## MgV2O6 (C2/m)
r2SCAN meta-GGA results
magnitude of the V quadrupole coupling constant: 2.86 MHz
highest zero-field quadrupole resonance frequency of the V nuclei: 0.576 MHz

## Ce2 Se5 Zr1 (Pnma)
r2SCAN meta-GGA results
volumetric mass density: 6.40 g/cc

## Ga1 Ni5 Se8 (F-43m)
r2SCAN meta-GGA results
m(Ga): 0.04 μ_B

## Ag2 Cl2 Cs3 F5 (I4/mmm)
HSE06 hybrid DFT results
theoretical minimum direct energy gap: 1.43 eV

## Ga1 Ir1 Sr2 (R3m)
r²SCAN+rVV10 results
unscreened Drude plasma energy: 3.35 eV
smallest eigenvalue of the unscreened plasma frequency tensor: 2.78 eV
energy of the lowest plasmon mode: 6.04 eV
fraction of incident sunlight absorbed by an opaque specimen: 45 %
light transmittance τv of a 10 nm layer: 35 %
hyperbolic bandwidth: 0.00 eV

## Fe1 Ni1 Pt1 Ta1 (Pmmm)
r2SCAN meta-GGA results
N(EF) with SOC: 0.72 per eV per atom
binding energy per atom relative to free atoms (SOC included): 5.81 eV/atom

## ordered Rb1.5K0.5O3 (C2/c)
r2SCAN meta-GGA results
nearest-neighbour spacing d(O–O): 1.36 Å
shortest Rb–O distance: 2.67 Å
shortest K–O distance: 2.71 Å

## Si1 Te3 V1 (P-1)
r²SCAN+rVV10 results
saturation magnetization: 0.17 T
spin polarization at EF: 80 %

## Ga5 Ir4 Ni1 (P4/mmm)
r2SCAN meta-GGA results
electron occupation of the 4p subshell per gallium atom: 2.2
centroid of the occupied Ga 4p PDOS (EF = 0): -5.44 eV

## Mo1 Zn3 (Pm-3m)
r2SCAN meta-GGA results
ΔHf: -0.08 eV/atom

## B4 Mn3 O12 Pb1 (R32)
r²SCAN+U results
D(EF): 0.16 per eV per atom

## Pd1 Rh2 Zn3 Zr3 (P-62m)
r2SCAN meta-GGA results
main component Vzz of the EFG tensor at Zr: 3.83 ×10²¹ V/m²
EFG asymmetry parameter η at the Zr site: 0.68
magnitude of the Zr quadrupole coupling constant: 16.3 MHz
highest zero-field quadrupole resonance frequency of the Zr nuclei: 4.55 MHz
main component Vzz of the EFG tensor at Rh: 12.7 ×10²¹ V/m²
EFG asymmetry parameter η at the Rh site: 0.00

## Ge1 Ir1 S1 (P21/c)
r2SCAN meta-GGA results
pressure derivative of the band gap: 1.7 meV/GPa
theoretical ∂Eg/∂(ln V): -0.26 eV
theoretical direct band gap deformation potential ∂Eg,dir/∂ln V: -2.52 eV
K: 156 GPa

## N2 Pd1 Se1 (Cmcm)
r²SCAN+rVV10 results
orbital-resolved DOS at EF for Pd 4d (eV⁻¹ per Pd atom): 0.31
orbital-resolved DOS at EF for N 2p (eV⁻¹ per N atom): 0.002
orbital-resolved DOS at EF for Se 4p (eV⁻¹ per Se atom): 0.28

## SrScAs (P4/nmm)
r²SCAN+rVV10 results
Bader volume averaged over Sr sites: 30.7 Å3
Bader volume averaged over Sc sites: 14.2 Å3
Bader volume averaged over As sites: 43.1 Å3

## Fe2 O12 Se4 Sr1 (P2/m)
r²SCAN+U results
conduction-band effective mass: 29.00 m_0